Simulation summary

1. (11-20)-oriented trigonal CdGeN2 surface (P3m1), 6.6 Å thick: MACE-MPA-0 (machine-learned potential) γ_surf 0.70 J m-2
2. (110)-oriented rock-salt LiCl surface, 7.2 Å thick: MS2 (remark: doubtful: it includes the strain energy of another functional's geometry) γ_surf 0.35 J m-2
3. Ba2Sb (I4/mmm), (100) surface, 10.6 Å film: DFT (LDA) (remark: doubtful: it includes the strain energy of another functional's geometry) γ_surf 0.61 J m-2
4. GaAlS3 (C2/m), (010) surface, 3.6 Å film: PW91 (remark: doubtful: it includes the strain energy of another functional's geometry) γ_surf 0.24 J m-2
5. (010)-oriented monoclinic GeSi2C2Sn surface (Cm), 7.0 Å thick: PET-OMat-S (machine-learned potential) γ_surf 1.17 J m-2
6. (010)-oriented monoclinic Bi4AsTe4I surface (C2/m), 6.5 Å thick: DFT (LDA) (remark: doubtful: it includes the strain energy of another functional's geometry) γ_surf 0.45 J m-2
7. (100)-oriented orthorhombic NiTiGe2 surface (Pmn2_1), 3.9 Å thick: PET-OMat-S (machine-learned potential) γ_surf 1.04 J m-2
8. (001)-oriented monoclinic ZrHfO4 surface (P2_1/m), 7.1 Å thick: RPBE (remark: doubtful: it includes the strain energy of another functional's geometry) γ_surf 0.72 J m-2
9. (110)-oriented cubic KBH4 surface (F-43m), 11.9 Å thick: DFT (r2SCAN) (remark: doubtful: it includes the strain energy of another functional's geometry) γ_surf 0.25 J m-2
10. In2GaAs3 (P3m1), (11-20) surface, 4.3 Å film: DFT (LDA) γ_surf 0.54 J m-2
11. (100)-oriented monoclinic BaSeO3 surface (P2_1/m), 8.9 Å thick: DFT-PBE (remark: doubtful: it includes the strain energy of another functional's geometry) γ_surf 0.47 J m-2
12. (11-20)-oriented rhombohedral Al2Ga2Sb3As surface (R3m), 8.7 Å thick: r2SCAN+D4 (remark: doubtful: it includes the strain energy of another functional's geometry) γ_surf 0.66 J m-2